Formula; Space group; Functional; Result
La3NOS2; C2/m, #12; r²SCAN; "shortest La–N bond length 2.26 angstrom; shortest La–O bond length 2.40 angstrom; shortest La–S bond length 2.92 angstrom"
Ga3Hf2; Fdd2, #43; r²SCAN; "Ga–Ga nearest-neighbor distance 2.58 angstrom; shortest Hf–Ga bond length 2.78 angstrom"
BCeS3; Pna2_1, #33; r²SCAN; "shortest B–S bond length 1.80 angstrom; shortest Ce–S bond length 2.89 angstrom"
B2O9S2; C2, #5; r2SCAN+rVV10; "shortest B–O bond length 1.38 angstrom; shortest S–O bond length 1.41 angstrom"
Br5Ce2; P2_1/m, #11; r2SCAN+U; shortest Ce–Br bond length 3.00 angstrom
fingerite (Cu11O26V6); -; r²SCAN; "shortest V–O bond length 1.64 angstrom; shortest Cu–O bond length 1.86 angstrom"
AlCrMgO4; Imma, #74; r2SCAN+U; "shortest Al–O bond length 1.91 angstrom; shortest Mg–O bond length 1.95 angstrom; shortest Cr–O bond length 1.99 angstrom"
Ag2FeGeSe4; Pmn2_1, #31; r²SCAN; "shortest Ge–Se bond length 2.38 angstrom; shortest Fe–Se bond length 2.40 angstrom; shortest Ag–Se bond length 2.61 angstrom"
MnScInF6; P312; r2SCAN+U; "shortest Sc–F bond length 2.03 angstrom; shortest Mn–F bond length 2.13 angstrom; shortest In–F bond length 2.77 angstrom"
LiNb13O33; C2/m, #12; r²SCAN; "shortest Nb–O bond length 1.76 angstrom; shortest Li–O bond length 2.50 angstrom"
F7Rb3Sn; Cm, #8; r²SCAN; "shortest Sn–F bond length 1.99 angstrom; shortest Rb–F bond length 2.68 angstrom"
O9S2Zn3; P2_1/m, #11; r²SCAN; "shortest S–O bond length 1.46 angstrom; shortest Zn–O bond length 1.91 angstrom"
InSbSe3; Pnma, #62; r2SCAN+rVV10; "shortest Sb–Se bond length 2.64 angstrom; shortest In–Se bond length 2.68 angstrom"
Ba6Cl2O12PtRu2; P-3m1, #164; r²SCAN; "shortest Ru–O bond length 1.87 angstrom; shortest Pt–O bond length 2.02 angstrom; shortest Ba–O bond length 2.54 angstrom; shortest Ba–Cl bond length 3.16 angstrom"
Bi12O20Ru; I23, #197; r²SCAN; "shortest Ru–O bond length 1.88 angstrom; shortest Bi–O bond length 2.08 angstrom"
BaNb2O11P2; R-3c, #167; r²SCAN; "shortest P–O bond length 1.51 angstrom; shortest Nb–O bond length 1.90 angstrom; shortest Ba–O bond length 2.98 angstrom"
Sr2V3O9; Cc; r2SCAN+U; "shortest V–O bond length 1.65 angstrom; shortest Sr–O bond length 2.53 angstrom"
AgAlP2Se6; C2, #5; r2SCAN+rVV10; "shortest P–Se bond length 2.21 angstrom; shortest Al–Se bond length 2.57 angstrom; shortest Ag–Se bond length 2.85 angstrom"
O8Sr6Zr; Fm-3m, #225; r²SCAN; "shortest Zr–O bond length 2.14 angstrom; shortest Sr–O bond length 2.54 angstrom"
F2S3SnSr2; Pnma, #62; r²SCAN; "shortest Sn–S bond length 2.35 angstrom; shortest Sr–F bond length 2.52 angstrom"
Mo2O7Sr3; Immm, #71; r2SCAN+U; "shortest Mo–O bond length 1.95 angstrom; shortest Sr–O bond length 2.42 angstrom"
Na5TlF8; I-4; r²SCAN; "shortest Tl–F bond length 2.21 angstrom; shortest Na–F bond length 2.26 angstrom"
Br10CoEr6; P-1, #2; r2SCAN+rVV10; "shortest Er–Co bond length 2.46 angstrom; shortest Er–Br bond length 2.74 angstrom"
O6Pb2TiZr; P4mm, #99; r²SCAN; "shortest Ti–O bond length 1.74 angstrom; shortest Zr–O bond length 1.97 angstrom; shortest Pb–O bond length 2.51 angstrom"
CaCu2O4; Pmna, #53; r²SCAN; "shortest Cu–O bond length 1.82 angstrom; shortest Ca–O bond length 2.42 angstrom"
C4FeY2; Ibam, #72; r²SCAN; "C–C nearest-neighbor distance 1.37 angstrom; shortest Fe–C bond length 1.91 angstrom; shortest Y–C bond length 2.40 angstrom"
InMo3Te3; P6_3/m, #176; r2SCAN+rVV10; "Mo–Mo nearest-neighbor distance 2.63 angstrom; shortest Mo–Te bond length 2.82 angstrom; shortest In–Te bond length 3.51 angstrom"
Sr2LaCu2GaO7; Ima2; r²SCAN; "shortest Ga–O bond length 1.83 angstrom; shortest Cu–O bond length 1.95 angstrom; shortest Sr–O bond length 2.47 angstrom; shortest La–O bond length 2.49 angstrom"
fluorite-type H2Lu; -; r²SCAN; shortest Lu–H bond length 2.16 angstrom
AuBr3Rb; C2/m, #12; r2SCAN+rVV10; "shortest Au–Br bond length 2.44 angstrom; shortest Rb–Br bond length 3.47 angstrom"
In7Te10; R32, #155; r2SCAN+rVV10; "shortest In–Te bond length 2.74 angstrom; In–In nearest-neighbor distance 2.78 angstrom"
HfPbS3; Pnma, #62; r2SCAN+rVV10; "shortest Hf–S bond length 2.49 angstrom; shortest Pb–S bond length 2.74 angstrom"